First-principles data

hexagonal close-packed Re ((10-11) top surface, current in that plane and perpendicular to [-12-10], single crystal with fully diffuse surfaces) was studied in PBEsol + a Boltzmann size-effect model (remark: the lattice has imaginary phonons at 295 K in one or more functionals), where its thin-film resistivity at 295 K and 5 nm thickness equals 15.6 μΩ·cm, its thin-film resistivity at 295 K and 10 nm thickness equals 13.0 μΩ·cm and its thin-film resistivity at 295 K and 20 nm thickness equals 11.8 μΩ·cm.
A Zn atom (neighbours O at 1.94, 2.00 and 2.00 Å; H at 1.93 Å; nearest metal In at 3.09 Å; 1.93 Å from the defect) at an O vacancy holding one H (charge +1; as H on metal; the missing O was bonded to 2 In and 2 Zn; nearest metals Zn at 2.0 Å, In at 2.1 Å, In at 2.4 Å, Zn at 2.6 Å and Zn at 3.1 Å) in amorphous phase of In-Ga-Zn-O with 3:1:1 cation stoichiometry was studied in r2SCAN meta-GGA (remark: such values missed their lab check; a learned potential made the glass), where its ⁶⁷Zn quadrupole coupling constant (C_Q) equals 31.2 MHz and its electric field gradient asymmetry parameter equals 0.79.
Rh(C2H4)2Cp adsorbed on Al/Rh-terminated RhAl(110) was studied in detailed balance with unit sticking on optB88-vdW//rev-vdW-DF2 (remark: the same calculation in rev-vdW-DF2 missed its lab check on binding energies), where its log10 of the desorption rate constant in s⁻¹ at 200 °C equals 8.9, its log10 of the desorption rate constant in s⁻¹ at 300 °C equals 10.3 and its log10 of the desorption rate constant in s⁻¹ at 400 °C equals 11.2.
Within RPBE on r²SCAN geometries, manganese impurity atoms dissolved in Ti<sub>2</sub>N (space group P4<sub>2</sub>/mnm, tetragonal) (rich limits set by the pure elements or spontaneous vacancies, ignoring other compounds) (remark: not checked against measurements) is found to have an equilibrium activation energy for diffusion by the interstitial mechanism, relative to its most stable site (Ti-rich limit) of 2.36 eV and an equilibrium activation energy for diffusion by the interstitial mechanism, relative to its most stable site (N-rich limit) of 4.13 eV.
Within r²SCAN on r²SCAN+rVV10 geometries, the reaction Si-O + NH3 → Si-NH2 + H-O of one molecule with one Si-O bond in amorphous organosilicate dielectric (SiCOH) with a CH<sub>2</sub> bridge fraction of 0.25 (model composition Si<sub>32</sub>C<sub>16</sub>O<sub>48</sub>H<sub>32</sub>) (at the bond with the lowest transition state found) (remark: barely checked against measurements; the glass is a bond-switching model; probably about 0.2 eV too low, to judge by coupled cluster on molecules) is found to have an activation energy relative to the molecule's lowest-energy state next to the bond of 1.40 eV.
clean NiAl(110) with adsorbed TiI₄ (1.08 intact molecules per nm²) was studied in vdW-DF2 (remark: at best metastable, as a reacted form is lower in r2SCAN+rVV10), where its shortest Ti_ads–Ni_surf bond distance equals 2.38 Å.
a free-standing (001) film of 2 cation layers cut from polar orthorhombic (Pca21) Hf0.5Zr0.5O2 (polar axis c, Hf and Zr in alternate planes, with 2 × (O replaced by 2 F) on each face per 26 Å² cell, faces named by its polarization as cut) was studied in one-shot HSE06 on r²SCAN+rVV10 orbitals and geometries (remark: not checked against measurements; the film left that phase as it relaxed, and what it became depends on the search; rough, as the bare film leaves this phase), where its ΔE<sub>rxn</sub> per O exchanged for 2 F (clean-slab reference, HF consumed, H<sub>2</sub>O formed, negative if favored) equals -2.201 eV.
rutile-type TiO<sub>2</sub> with 2 substitutional Y on the Ti sublattice and 1 vacancy on the O sublattice per 16-formula-unit cell (lowest arrangement found, stress-free, space group P1, the ideal rutile cell's axes a ≤ b) was studied in DFT (PBEsol) (remark: not checked against measurements; the rutile cell is partly reconstructed; the rutile cell can't hold a distortion that may lower it; the cell is polar, so this may be a frozen ferroelectric's response; undoped rutile TiO2 comes out much too soft; includes local shifts around the defects), where its P<sub>ionic</sub> from formal oxidation states equals 13.3 μC/cm².